Formula; Space group; Case; Functional; Remark; Result
CsGeBiBr6; P312; -; DFT (PBEsol); -; "lowest ω_opt(Γ) (< 0 if imaginary) 15.63 cm-1; relative permittivity ε_r (electronic contribution, averaged over directions) 3.826; static refractive index n(0) averaged over directions 1.956"
Pd3Pt2Fe3; R-3m; -; DFT (PBEsol); not the ground state; lowest ω_opt(Γ) (< 0 if imaginary) 58.16 cm-1
CaNiGa6; P4/mmm; -; r2SCAN meta-GGA; -; lowest ω_opt(Γ) (< 0 if imaginary) 60.36 cm-1
PdAuSi4; P4/mmm; -; PET-OMat-S (machine-learned potential); -; lowest ω_opt(Γ) (< 0 if imaginary) 73.96 cm-1
NaIn3As2S2; P-4m2; -; BEEF-vdW; doubtful: the result may have an error that comes from the set-up or the analysis; lowest ω_opt(Γ) (< 0 if imaginary) 40.81 cm-1
Fe4CoNi2; Fmm2; -; PET-OMat-S (machine-learned potential); -; lowest ω_opt(Γ) (< 0 if imaginary) -57.51 cm-1
Mn6AlGe; P-6m2; -; MACE-MPA-0 (machine-learned potential); not the ground state; lowest ω_opt(Γ) (< 0 if imaginary) 75.28 cm-1
Ga6AlAsSb6; Imm2; -; PET-OMAD-S (machine-learned potential); -; lowest ω_opt(Γ) (< 0 if imaginary) 36.45 cm-1
MnNiAl2; P4/mmm; -; SevenNet-0 (machine-learned potential); -; lowest ω_opt(Γ) (< 0 if imaginary) 141.9 cm-1
Hg3STe2; Imm2; -; vdW-DF2; -; lowest ω_opt(Γ) (< 0 if imaginary) 11.28 cm-1
CaZrSO6; P312; -; BEEF-vdW; -; lowest ω_opt(Γ) (< 0 if imaginary) 42.28 cm-1
Li2Ge2Te3; C2/m; -; PET-MAD-S 1.6 (machine-learned potential); -; lowest ω_opt(Γ) (< 0 if imaginary) -66.44 cm-1
CsGeI2Br; Pmmm; -; PET-MAD-S 1.6 (machine-learned potential); -; lowest ω_opt(Γ) (< 0 if imaginary) -111.8 cm-1
C6H4ClNO2; P1; at 4 GPa; rVV10; -; lowest ω_opt(Γ) (< 0 if imaginary) 91.71 cm-1
Sr2YScAg4Zn4; C2/m; -; PET-OMat-S (machine-learned potential); -; lowest ω_opt(Γ) (< 0 if imaginary) 52.72 cm-1
ordered ZnSe0.2Te0.8; I-4; -; DFT (PBEsol); -; lowest ω_opt(Γ) (< 0 if imaginary) 63.51 cm-1